| Crystal | Space group | Case | Method | Remark | Result |
|---|---|---|---|---|---|
| N2 on clean Mo(110) | - | not dissociated, surface concentration 0.89E14 cm-2 | vdW-DF2 | - | shortest interfacial N-Mo bond, adsorbate N to substrate Mo 2.12 Å |
| dissociation of CH3NCH* into CH2NCH* and H* on N-terminated ε-TaN(10-11) | - | - | RPBE//rev-vdW-DF2 | not checked against measurements | reaction energy with each species adsorbed separately -0.30 eV |
| polar orthorhombic Hf0.5Zr0.5O2 (space group 29) with a cation-site Ce fraction of 6.25% | - | lattice-matched to the polar phase's (111) plane under 0% biaxial strain, own minimum-energy orientation, cation disorder from a single Hf15Zr15Ce2O64 SQS | HSE06 on r²SCAN+rVV10 geometries | not checked against measurements | computed band gap Eg (counting any defect levels) 3.99 eV |
| amorphous InGaZnO4 (cooled at 270 K/ps) | - | Zn atom (neighbours O at 1.80, 1.92 and 2.01 Å; nearest metal Ga at 3.08 Å; 2.19 Å from the defect) at an O vacancy holding one H (charge 0; as H on metal; the missing O was bonded to 2 In and 1 Ga; nearest metals In at 2.0 Å, Zn at 2.2 Å, Zn at 2.6 Å, Zn at 2.7 Å and Ga at 2.9 Å) | LAK on r²SCAN geometries | not checked against measurements; a learned potential made the glass; it may ionize in a larger cell; the isotropic part lacks core polarization | isotropic ⁶⁷Zn hyperfine coupling constant -6.8 MHz; ⁶⁷Zn hyperfine tensor eigenvalue closest to zero -3.2 MHz; principal ⁶⁷Zn hyperfine coupling constant of intermediate magnitude -7.4 MHz; principal ⁶⁷Zn HFCC (largest in magnitude) -9.7 MHz |
| clean Ru(0001) single-crystal surface | - | ordered monolayer of the phosphonic acid C4H11O3P (R-PO(OH)2 → RPO3H* + ½ H2, R = butyl), 1-molecule cell, 3.17 molecules/nm² | BEEF-vdW on rev-vdW-DF2 geometries | not checked against measurements | reaction energy per molecule relative to the uncoated surface and gas-phase molecules (negative = favorable) -1.69 eV; Φ_bare 5.23 eV |
| first transition state in the aqueous cleavage of the Si-O bond of SiF3-OAs(OH)2 (a cluster model of arsenic-doped oxide) by HF | - | 3 further explicit waters, etchant at 1 mol/L, associative path; at this point: Si-F forms and H transfer | ωB97M-V/SMD//B3LYP-D4 | - | Wiberg bond index of the Si–O bond to the leaving group 0.81; net atomic charge of the silicon centre from intrinsic atomic orbitals 2.07 e; IAO partial charge of the leaving oxygen atom -0.96 e; Wiberg bond order of the Si–F bond being formed 0.15 |
| the aqueous cleavage of the Si-Si bond of SiH2(OH)-Si(GeH3)3 (a cluster model of SiGe) by HF | - | 3 further explicit waters, etchant at 1 mol/L, associative path | ωB97M-V/SMD//B3LYP-D4 | this method missed its lab check | activation free energy at 25 °C (largest rise from the reactants or any earlier minimum) 61.5 kJ/mol; log10 of the Eyring rate constant per bond (s⁻¹) at 25 °C and 1 M etchant 2.0; dilute-limit log k at 25 °C (k = second-order Eyring rate constant per bond in M⁻¹ s⁻¹) 2.0 |
| polar o-HfO2 co-doped on the cation sublattice with Lu (6.25%) and Ta (6.25%) | - | zero pressure, one Hf28Lu2Ta2O64 SQS | r²SCAN+rVV10 | - | O effective coordination number 3.4; mean bond length around O 2.127 Å |
| the gas-phase dissociative ionization e⁻ + AlF2(NH2) → AlF2 + NH2⁺ + 2 e⁻ | - | - | B2GP-PLYP-D3(BJ)//ωB97X-D3(BJ) | not checked against measurements | 0 K thermochemical limit for the reaction 15.65 eV |
| gas-phase reaction SiH2(AsH3) → SiH2 + AsH3 | - | - | r²SCAN-D4//PBE0-D3(BJ) | not checked against measurements; a species has a lower, rearranged form | enthalpy of bond dissociation at 298 K 97.2 kJ/mol |
| aqueous [YCl(OH)(H2O)6]⁺ ion | - | snub disphenoid, spin singlet | ωB97M-V/SMD//B3LYP-D4 with no outer waters | - | Wiberg index W_Y–Cl 0.50; Wiberg bond index (WBI) between Y and the hydroxo ligand 0.68; lowest Y–OH2 Wiberg bond index 0.26; maximum Y–OH₂ Wiberg bond index 0.30 |
| O transfer from adsorbed HCHO to the Mo/Si-terminated tetragonal MoSi2(110) surface to give CH2* and O* | - | - | r²SCAN+rVV10//rev-vdW-DF2 | the same calculation in rev-vdW-DF2 missed its lab check | transition-state energy relative to the adsorbed reactant 0.97 eV; Ea,app (from the gas-phase reactant) -1.21 eV |
| Xe–F bond in gas-phase XeF | - | - | CCSD(T)//ωB97X-D3(BJ) | not checked against measurements | ΔE_diss(0 K) 0.12 eV |
| a free-standing (100) film of 6 cation layers cut from rock salt (Fm-3m) GaN | - | bare | HSE06 on r²SCAN+rVV10 geometries | not checked against measurements; the k-mesh can miss a band edge | ionisation energy (mean of both faces) 5.12 eV; depth of the conduction band minimum below the vacuum level, averaged over both faces 3.77 eV; computed band gap Eg (counting any surface states) 1.34 eV |
| alpha-Al2O3 | R-3c | Ge substitutional on Al, charge state +1 | DFT (r2SCAN) | - | minimum principal value of the onsite force-constant tensor Φii of the germanium atom 29.5 eV/Å²; intermediate principal on-site spring constant k_mid of germanium 33.8 eV/Å²; largest eigenvalue of the on-site force-constant matrix of Ge 33.8 eV/Å² |
| Cu | Fm-3m | Cd on Cu's site at the top of the slip by 1/2[1-10] on (110) | DFT (r2SCAN) | not checked against measurements | ΔE_seg (site adjacent to the fault plane, nearest position, negative = segregation favored) -0.133 eV |